Simulation summary

WSn3S4Se4 (space group R3m) by AM05 => DOS near E_F (about ±0.4 eV) 0.442 states/eV per atom
Pt₂CrV (space group P4/mmm, #123) by HLE17 (remark: doubtful: the run may have ended in a false, metastable or unconverged electronic or spin state) => DOS near E_F (about ±0.4 eV) 1.018 states/eV per atom, spin polarization around the Fermi energy 26.30 %, maximum spin magnetic moment on a single atom 4.051 μB
V11Co (space group Immm), +2.4% uniaxial strain along [001] by HISS => DOS near E_F (about ±0.4 eV) 0.944 states/eV per atom
Ni₃TiGe₂ (space group P6₃/mmc, #194), [0001] axis strained uniaxially by -1.6% by r2SCAN => DOS near E_F (about ±0.4 eV) 0.666 states/eV per atom, strain energy per atom 2.230 meV atom⁻¹, longitudinal stress in uniaxial tension (+) or compression (−) -3.634 GPa
Pb3ZrTiRuO9 (space group Amm2), -1.2% biaxial strain in the (100) plane by r²SCAN+rVV10 => DOS near E_F (about ±0.4 eV) 0.122 states/eV per atom, spin polarization around the Fermi energy -92.50 %, maximum spin magnetic moment on a single atom 1.206 μB, strain energy per atom 3.430 meV atom⁻¹, average in-plane stress (tensile positive) -3.646 GPa
Mo₁₃Cu₃ (space group Amm2, #38), [100], [001] shear strain component = +1.5% by optPBE-vdW => DOS near E_F (about ±0.4 eV) 0.825 states/eV per atom
Mo3TiS7Te (space group Pm) by r²SCAN+D3(BJ) => DOS near E_F (about ±0.4 eV) 0.329 states/eV per atom
RuIr₃Te₈ (space group R-3, #148) by HSE06 => DOS near E_F (about ±0.4 eV) 0.551 states/eV per atom
HfZr2Ni4As4 (space group Pm), on the lattice of HfZr2Pd4As4 by PBEsol => DOS near E_F (about ±0.4 eV) 0.459 states/eV per atom
BiSc₈SbTe₆ (space group Fmm2, #42) by PBEsol => DOS near E_F (about ±0.4 eV) 0.656 states/eV per atom
VNb₃O₈ (space group Pmmm, #47) by r2SCAN => DOS near E_F (about ±0.4 eV) 0.401 states/eV per atom, spin polarization around the Fermi energy 46.44 %, maximum spin magnetic moment on a single atom 2.011 μB
Au5BiO5 (space group C2/m) by LDA => DOS near E_F (about ±0.4 eV) 0.419 states/eV per atom
Ni₅Pt₃Ge₃Si₅ (space group Cm, #8) by HSE06 => DOS near E_F (about ±0.4 eV) 0.229 states/eV per atom
Sn₂Si₅C₄Ge₃ (space group R3m, #160), pressure: 1.5 GPa by GFN1-xTB (tight binding) => DOS near E_F (about ±0.4 eV) 0.236 states/eV per atom
HgSn₃Pb₂Te₆ (space group C2/m, #12), [010] axis strained uniaxially by -2.4% by TM => DOS near E_F (about ±0.4 eV) 0.305 states/eV per atom
MoV₂WSe₈ (space group Cm, #8), -1.6% (100) biaxial strain by vdW-DF-cx => DOS near E_F (about ±0.4 eV) 0.424 states/eV per atom